Simulation summary

[vdW-DF-cx] Br6CdPb2, 2D slab (remark: doubtful: the cell and its end members may not have kept one structure): E_mix (reference: PbBr2 and CdBr2 sheets of the same type) = 6.125 meV atom⁻¹
[DFT-PBEsol] ordered Sn0.25Ge0.75F2 (C2): average bond length from Sn to its 4 closest atoms = 2.260 angstrom, average bond length from Ge to its 4 closest atoms = 2.065 angstrom
[DFT (LDA)] ordered Ga0.5Al0.5N (Pmn21): mean atomic volume = 10.9 Å³/atom
[DFT-PBEsol] GaAlAs2 (Pmn21), (100) surface, 8.0 Å film: surface energy σ = 0.74 J/m^2
[DFT-PBEsol] ordered Ge0.5Si2.5N4 (I-4), C substitutional on N (next to 1 Ge and 2 Si), site fraction 1/16: unit-cell edge length a = 6.526 angstrom, cell length c = 6.571 angstrom, avg. dopant–NN distance (3 neighbors) = 1.835 angstrom, ΔV_atom/V_atom = 1.153 %
[GFN1-xTB (tight binding)] SiGe7 (P-43m): shear sound speed (polycrystalline) = 2.750 km/s, Debye temperature (elastic) = 316.2 K
[DFT-PBE] B6Ta2V (R-3m), Fe substitutional on vanadium, site fraction 1/4: DOS within ~0.4 eV of E_F = 0.404 states/eV per atom, maximum spin magnetic moment on a single atom = 2.471 Bohr magnetons
[DFT-PBEsol] Re3N (Amm2), Sn substituting for Re (12-fold site), under +3% of biaxial strain in the (11-20) plane, 1 in 24: ΔE_sub = 2.36 eV
[DFT (LDA)] Cu2Y (Imma) (remark: doubtful: it includes the strain energy of another functional's geometry): formation energy per atom = -0.27 eV atom⁻¹
[DFT-PBE] zincblende aluminium phosphide(110) slab, slab thickness = 7.8 Å: surface energy σ = 0.88 J/m^2
[MACE-MPA-0 (machine-learned potential)] ordered GaAs0.25Sb0.75 (R3m), S substitutional on As, site fraction 1/4: ΔE_sub = -0.01 eV
[r2SCAN+rVV10] calcium chromate (I41/amd), neutral O vacancy, 36-site supercell, all Δμ = 0 relative to the elemental phases (remark: doubtful: it includes the strain energy of another functional's geometry): energy of formation = 4.13 eV